* Ca<sub>4</sub>N<sub>2</sub>ClI in P-6m2, at 4 gigapascals: TPSSh calculated smallest direct gap 3.200 eV